Relaxed structures from a DFT study of Pd on Ga's site in GaP (F-43m)

They can include metastable forms and reference structures, such as a clean host or a free molecule. Learned potentials proposed many of the starting structures, and made any amorphous part.

A periodic cell (Ga127P128Pd, charge -1, net moment 2 μB), relaxed in r2SCAN:
256
Lattice="-10.9039 10.9039 10.9039 10.9039 -10.9039 10.9039 10.9039 10.9039 -10.9039" pbc="T T T"
P 9.54 9.541 -6.832
Ga 5.455 5.456 -5.455
Ga 8.184 8.185 -5.465
P 6.823 4.095 -4.093
P 12.266 4.091 -4.091
P 4.094 6.824 -4.093
P 9.544 6.82 -4.096
P 6.819 9.545 -4.096
P 4.091 12.267 -4.091
Ga 5.458 2.736 -2.73
Ga 10.905 2.728 -2.726
Ga 16.364 2.718 -2.716
Ga 2.735 5.459 -2.73
Ga 8.185 5.459 -2.73
Ga 13.631 5.452 -2.727
Ga 5.458 8.185 -2.73
Ga 10.907 8.181 -2.732
Ga 2.728 10.905 -2.726
Ga 8.181 10.908 -2.732
Ga 5.452 13.632 -2.727
Ga 2.717 16.364 -2.716
P 6.815 1.366 -1.363
P 12.267 1.365 -1.362
P 4.137 4.137 -1.371
P 9.543 4.093 -1.363
P 14.994 4.089 -1.363
P 1.365 6.816 -1.363
P 6.836 6.837 -1.366
P 12.267 6.817 -1.364
P 4.092 9.543 -1.363
P 9.547 9.547 -1.366
P 1.365 12.268 -1.362
P 6.816 12.268 -1.364
P 4.088 14.994 -1.363
P 1.43 1.43 -1.314
Ga 5.445 0.005 0.002
Ga 10.903 0 -0.002
Ga 8.177 2.728 -0.001
Ga 13.631 2.728 0.003
Ga 2.777 2.777 -0.021
Ga 0.004 5.446 0.002
Ga 5.48 5.481 -0.002
Ga 10.905 5.456 0.002
Ga 2.728 8.177 -0.001
Ga 8.19 8.191 0.003
Ga -0.001 10.904 -0.002
Ga 5.455 10.905 0.002
Ga 2.728 13.632 0.003
P 1.317 -1.317 1.32
P -1.318 1.318 1.319
P 6.813 -1.363 1.362
P 12.266 -1.362 1.361
P 4.091 1.375 1.36
P 9.54 1.362 1.361
P 14.993 1.363 1.362
P 1.374 4.092 1.36
P 6.819 4.094 1.364
P 12.267 4.093 1.366
P -1.364 6.814 1.362
P 4.093 6.82 1.364
P 9.544 6.82 1.368
P 1.362 9.541 1.361
P 6.819 9.545 1.368
P -1.363 12.267 1.361
P 4.092 12.268 1.366
P 1.363 14.994 1.362
Ga 5.447 -2.726 2.725
Ga 10.904 -2.725 2.725
Ga 16.355 -2.723 2.722
Ga 2.702 -0.011 2.686
Ga 8.176 -0.002 2.724
Ga 13.631 0.002 2.724
Ga 19.105 0.011 2.686
Ga -0.011 2.702 2.686
Ga 5.452 2.723 2.722
Ga 10.903 2.725 2.725
Ga 16.36 2.726 2.725
Ga -2.727 5.447 2.725
Ga 2.723 5.452 2.722
Ga 8.179 5.453 2.728
Ga 13.628 5.458 2.734
Ga -0.003 8.176 2.724
Ga 5.452 8.18 2.728
Ga 10.903 8.181 2.738
Ga -2.726 10.904 2.725
Ga 2.724 10.904 2.725
Ga 8.181 10.904 2.738
Ga 0.002 13.631 2.724
Ga 5.457 13.628 2.734
Ga -2.724 16.355 2.722
Ga 2.726 16.36 2.725
Ga 0.01 19.106 2.686
P 6.813 -4.09 4.09
P 12.266 -4.086 4.088
P 4.082 -1.358 4.077
P 9.54 -1.364 4.09
P 14.991 -1.361 4.088
P 1.362 1.363 4.072
P 6.816 1.361 4.088
P 12.266 1.364 4.09
P 17.724 1.358 4.077
P -1.358 4.083 4.077
P 4.088 4.088 4.085
P 9.541 4.085 4.088
P 14.993 4.09 4.09
P -4.09 6.814 4.09
P 1.361 6.816 4.088
P 6.813 6.814 4.089
P 12.267 6.821 4.102
P -1.364 9.541 4.09
P 4.085 9.542 4.088
P 9.542 9.543 4.102
P -4.086 12.266 4.088
P 1.363 12.267 4.09
P 6.82 12.267 4.102
P -1.362 14.992 4.088
P 4.089 14.994 4.09
P 1.357 17.725 4.077
Ga 2.725 -2.726 5.439
Ga -0.001 0 5.431
Ga 5.446 -0.004 5.444
Ga 16.361 0.004 5.444
Ga -2.726 2.725 5.439
Ga 2.718 2.719 5.439
Ga -0.005 5.447 5.444
Ga 5.448 5.448 5.449
Ga 0.004 16.361 5.444
Ga 5.455 -5.456 5.456
Ga 10.908 -5.45 5.455
Ga 8.177 -2.728 5.454
Ga 13.631 -2.722 5.45
Ga 10.903 0 5.453
Ga 8.176 2.722 5.45
Ga 13.629 2.728 5.454
Ga -5.456 5.456 5.456
Ga 10.898 5.45 5.455
Ga -2.729 8.178 5.454
Ga 2.721 8.177 5.45
Ga 8.173 8.174 5.459
Ga -5.451 10.909 5.455
Ga -0.001 10.904 5.453
Ga 5.45 10.899 5.455
Ga -2.722 13.631 5.45
Ga 2.728 13.63 5.454
P 6.817 -6.818 6.822
P 12.271 -6.806 6.814
P 4.087 -4.088 6.811
P 9.54 -4.09 6.818
P 1.362 -1.362 6.805
P 6.812 -1.363 6.813
P 12.266 -1.362 6.816
P -1.363 1.362 6.805
P 4.084 1.359 6.808
P 9.54 1.362 6.817
P -4.088 4.088 6.811
P 1.358 4.084 6.808
P 6.809 4.08 6.811
P 12.267 4.09 6.817
P -6.818 6.818 6.822
P -1.364 6.813 6.813
P 4.079 6.809 6.811
P 9.535 6.805 6.814
P -4.091 9.54 6.818
P 1.362 9.541 6.817
P 6.805 9.536 6.814
P -6.806 12.272 6.814
P -1.363 12.267 6.817
P 4.09 12.267 6.818
Ga 10.946 -8.189 8.213
Ga 8.185 -5.46 8.188
Ga 5.451 -2.728 8.177
Ga 10.904 -2.728 8.18
Ga 2.722 -0.004 8.172
Ga 8.175 -0.001 8.178
Ga -0.004 2.723 8.172
Ga 5.444 2.719 8.174
Ga 10.903 2.728 8.18
Ga 2.718 5.445 8.174
Ga 8.167 5.445 8.174
Ga -2.729 5.451 8.177
Ga -5.461 8.186 8.188
Ga -0.002 8.176 8.178
Ga 5.445 8.168 8.174
Ga 10.86 8.189 8.213
Ga -8.189 10.947 8.213
Ga -2.728 10.905 8.18
Ga 2.727 10.903 8.18
Ga 8.188 10.861 8.213
P 9.547 -6.821 9.545
P 6.814 -4.09 9.541
P 4.086 -1.364 9.54
P 9.538 -1.364 9.542
P 1.356 1.356 9.538
P 6.811 1.361 9.541
P -1.364 4.087 9.54
P 4.066 4.067 9.538
P 9.538 4.088 9.541
P -4.091 6.815 9.541
P 1.36 6.811 9.541
P 6.766 6.766 9.533
P 12.259 6.821 9.545
P -6.822 9.548 9.545
P -1.364 9.539 9.542
P 4.088 9.538 9.541
P 6.821 12.26 9.545
P 9.473 9.473 9.59
Ga 8.205 -8.206 10.917
Ga 5.455 -5.456 10.907
Ga 2.725 -2.725 10.907
Ga 8.175 -2.728 10.907
Ga -0.001 0 10.907
Ga 5.448 -0.001 10.906
Ga -2.726 2.725 10.907
Ga 2.712 2.713 10.906
Ga 8.175 2.726 10.902
Ga -0.002 5.448 10.906
Ga 5.423 5.423 10.902
Ga -5.457 5.456 10.907
Ga 10.899 5.458 10.906
Ga 8.126 8.127 10.882
Ga -8.207 8.206 10.917
Ga -2.729 8.176 10.907
Ga 2.726 8.175 10.902
Ga 5.458 10.899 10.906
P 6.821 -6.822 12.263
P 4.089 -4.089 12.269
P 1.362 -1.363 12.273
P 6.811 -1.364 12.27
P -1.363 1.363 12.273
P 4.084 1.359 12.272
P -4.09 4.089 12.269
P 1.359 4.084 12.272
P 6.809 4.084 12.267
P -6.822 6.822 12.263
P -1.364 6.811 12.27
P 4.084 6.81 12.267
P 9.528 6.812 12.264
P 6.812 9.529 12.264
Ga 5.446 -2.724 13.638
Ga 2.722 0 13.641
Ga -0.001 2.723 13.641
Ga 5.451 2.724 13.632
Ga -2.725 5.446 13.638
Ga 2.723 5.451 13.632
P 4.083 -1.364 15.006
P 1.36 1.361 15.006
P -1.364 4.083 15.006
P 4.089 4.09 14.993
P 6.815 6.816 14.989
Ga 2.71 -2.71 16.386
Ga -0.001 0 16.384
Ga -2.711 2.71 16.386
Ga 2.729 2.73 16.363
P 1.352 -1.353 17.761
P -1.353 1.353 17.761
Pd -0.001 0 21.675

A periodic cell (Ga127P128Pd, charge -2, net moment 1 μB), relaxed in r2SCAN:
256
Lattice="-10.9039 10.9039 10.9039 10.9039 -10.9039 10.9039 10.9039 10.9039 -10.9039" pbc="T T T"
P 12.266 9.539 -9.539
Ga 10.902 8.18 -8.17
Ga 8.179 10.902 -8.169
P 6.814 6.815 -6.807
P 12.265 6.816 -6.81
P 9.54 9.541 -6.807
P 6.814 12.262 -6.805
Ga 10.888 5.467 -5.434
Ga 8.181 8.174 -5.428
Ga 5.472 10.884 -5.424
Ga 5.453 16.348 -5.447
P 12.261 4.094 -4.083
P 9.538 6.817 -4.066
P 6.827 9.528 -4.056
P 4.096 12.259 -4.081
P 6.814 14.983 -4.084
Ga 10.891 2.739 -2.714
Ga 16.35 2.732 -2.719
Ga 8.126 5.452 -2.724
Ga 13.616 5.464 -2.714
Ga 5.495 8.116 -2.683
Ga 10.903 8.23 -2.724
Ga 2.754 10.884 -2.705
Ga 8.239 10.86 -2.683
Ga 5.472 13.602 -2.705
Ga 2.73 16.348 -2.725
P 6.812 1.369 -1.365
P 12.262 1.368 -1.359
P 17.718 1.363 -1.362
P 4.061 4.06 -1.368
P 9.532 4.102 -1.369
P 14.987 4.093 -1.359
P 1.371 6.815 -1.363
P 12.253 6.823 -1.369
P 4.121 9.528 -1.35
P 6.827 12.234 -1.35
P 1.372 12.262 -1.363
P 4.093 14.983 -1.363
P 1.364 17.716 -1.364
P 6.835 6.766 -1.343
P 9.59 9.52 -1.343
Ga 5.454 5.453 -0.052
Ga 10.903 10.901 -0.052
Ga 5.453 0.006 -0.004
Ga 10.901 0.006 0.006
Ga 16.355 0.001 0.004
Ga 2.712 2.712 -0.009
Ga 8.175 2.747 -0.002
Ga 13.62 2.735 0.009
Ga 0.008 5.454 -0.002
Ga 10.855 5.501 0.019
Ga 16.349 5.454 0.006
Ga 2.75 8.174 0.004
Pd 8.129 8.227 -0.048
Ga 13.609 8.18 -0.002
Ga 0.009 10.902 0.002
Ga 2.729 13.626 0.01
Ga 8.181 13.606 0.004
Ga 5.453 16.347 0.002
Ga -0.002 16.358 0.003
Ga 5.495 10.86 0.062
P 9.471 6.884 1.295
P 6.819 -1.36 1.359
P 12.267 -1.362 1.366
P 17.718 -1.363 1.367
P -1.364 1.362 1.366
P 4.089 1.365 1.361
P 9.54 1.371 1.362
P 14.991 1.364 1.365
P 1.367 4.091 1.362
P 6.808 4.102 1.355
P 12.253 4.102 1.355
P 17.717 4.088 1.366
P -1.36 6.817 1.361
P 4.111 6.817 1.361
P 14.985 6.816 1.362
P 1.371 9.541 1.363
P 6.835 9.52 1.413
P 12.253 9.547 1.355
P 9.538 12.244 1.361
P -1.361 12.266 1.363
P 4.087 12.268 1.367
P 1.36 14.996 1.364
P 6.814 14.985 1.363
P -1.365 17.72 1.367
Ga 16.357 -2.728 2.735
Ga 2.731 0.003 2.722
Ga 8.183 0.006 2.724
Ga 13.634 -0.001 2.734
Ga 0.004 2.731 2.723
Ga 5.463 2.739 2.714
Ga 10.904 2.738 2.727
Ga 16.356 2.721 2.734
Ga -2.724 5.454 2.724
Ga 2.744 5.467 2.711
Ga 8.196 5.5 2.678
Ga 13.617 5.451 2.727
Ga 0.008 8.18 2.725
Ga 5.454 8.229 2.726
Ga 10.855 8.159 2.678
Ga 2.729 10.91 2.735
Ga 8.126 10.901 2.726
Ga -0.004 13.635 2.731
Ga 5.446 13.627 2.735
Ga -2.729 16.357 2.734
Ga 2.72 16.359 2.731
P 6.816 -4.09 4.089
P 4.104 -1.361 4.075
P 9.543 -1.362 4.09
P 14.997 -1.363 4.099
P 1.367 1.368 4.083
P 6.818 1.368 4.085
P 12.267 1.366 4.09
P -1.363 4.092 4.086
P 4.094 4.094 4.084
P 9.532 4.101 4.077
P 14.99 4.088 4.09
P -4.091 6.812 4.09
P 1.367 6.816 4.088
P 6.808 6.823 4.076
P 12.254 6.823 4.077
P -1.362 9.539 4.089
P 4.061 9.546 4.118
P 9.532 9.547 4.076
P 1.357 12.271 4.094
P 6.809 12.294 4.118
P -1.365 14.994 4.094
P 4.084 14.999 4.094
Ga 2.739 -2.717 5.439
Ga 5.458 0.005 5.446
Ga 2.733 2.733 5.445
Ga 8.186 2.735 5.443
Ga 0.004 5.455 5.447
Ga 5.463 5.464 5.439
Ga 10.904 5.451 5.44
Ga 8.175 8.18 5.432
Ga 13.62 8.169 5.443
Ga 10.891 10.892 5.439
Ga -2.736 13.616 5.439
Ga 5.448 -5.448 5.457
Ga 8.179 -2.726 5.452
Ga 13.633 -2.736 5.455
Ga 0.008 0.006 5.455
Ga 10.911 -0.001 5.457
Ga -2.716 2.723 5.455
Ga 13.637 2.718 5.46
Ga -2.726 8.176 5.452
Ga 2.712 8.187 5.466
Ga -0.005 10.907 5.457
Ga 5.442 10.913 5.453
Ga 2.718 13.637 5.459
P 6.812 -6.801 6.83
P 4.086 -4.086 6.816
P 9.543 -4.089 6.816
P 14.99 -4.093 6.813
P 1.391 -1.358 6.787
P 6.815 -1.362 6.815
P 12.276 -1.363 6.82
P -1.36 1.365 6.813
P 4.098 1.369 6.809
P 9.542 1.364 6.814
P 1.367 4.095 6.811
P 6.818 4.093 6.81
P 12.267 4.088 6.813
P -1.364 6.812 6.816
P 4.089 6.818 6.813
P 9.54 6.816 6.808
P 14.991 6.813 6.814
P -4.09 9.54 6.815
P 1.349 9.543 6.83
P 6.812 9.543 6.81
P 12.262 9.537 6.81
P -1.366 12.269 6.816
P 4.082 12.273 6.824
P 9.538 12.266 6.813
P -4.095 14.964 6.787
Ga 13.632 -5.461 8.172
Ga 8.177 -5.444 8.187
Ga 5.446 -2.722 8.179
Ga 10.913 -2.728 8.18
Ga 2.726 0.009 8.169
Ga 8.181 0.001 8.178
Ga 0.008 2.723 8.172
Ga 5.458 2.732 8.173
Ga 10.911 2.721 8.179
Ga -2.724 5.443 8.18
Ga 2.731 5.456 8.175
Ga 8.183 5.454 8.172
Ga -5.453 8.175 8.178
Ga -0.009 8.178 8.187
Ga 5.453 8.182 8.173
Ga 10.902 8.173 8.172
Ga -2.73 10.909 8.179
Ga 2.719 10.909 8.185
Ga 8.174 10.902 8.173
Ga -5.462 13.629 8.169
P 9.542 -6.814 9.543
P 6.812 -4.085 9.546
P 4.083 -1.361 9.539
P 9.544 -1.363 9.541
P 1.391 1.39 9.536
P 6.815 1.363 9.541
P -1.363 4.081 9.541
P 4.104 4.103 9.539
P 9.543 4.088 9.54
P -4.09 6.811 9.541
P 1.362 6.814 9.543
P 6.819 6.819 9.538
P -6.816 9.54 9.541
P -1.368 9.544 9.546
P 4.088 9.541 9.542
P 9.536 9.536 9.538
Ga 8.178 -8.178 10.906
Ga 8.179 -2.725 10.903
Ga 5.446 -0.001 10.9
Ga 2.739 2.739 10.895
Ga 8.179 2.726 10.904
Ga -0.002 5.444 10.901
Ga 5.46 5.46 10.904
Ga -8.178 8.176 10.904
Ga -2.727 8.176 10.903
Ga 2.726 8.178 10.906
Ga 8.176 8.179 10.906
Ga 10.895 10.895 10.904
P 6.812 -1.368 12.263
P 4.086 1.362 12.264
P 1.361 4.084 12.266
P 6.816 4.089 12.268
P -6.814 6.812 12.267
P -1.365 6.811 12.265
P 4.09 6.815 12.27
Ga 5.445 -2.731 13.628
Ga 2.712 -0.011 13.618
Ga 8.177 -0.009 13.622
Ga -0.015 2.708 13.615
Ga 5.448 2.721 13.626
Ga -2.729 5.444 13.628
Ga 2.72 5.447 13.627
Ga -5.444 8.178 13.622
Ga -0.003 8.175 13.628
P 4.084 -1.367 14.989
P 6.812 1.348 14.979
P 1.357 1.358 14.988
P -1.365 4.084 14.991
P 4.084 4.084 14.987
P 1.359 6.814 14.99
Ga 2.718 2.719 16.349
Ga 5.446 -0.007 16.35
Ga -2.736 2.739 16.37
Ga -0.004 5.447 16.351
Ga 5.445 5.443 16.359
P 4.082 1.354 17.713
P 1.357 4.084 17.714
Ga 2.72 -0.007 19.077
Ga -0.005 2.721 19.079
P 1.349 1.348 20.443
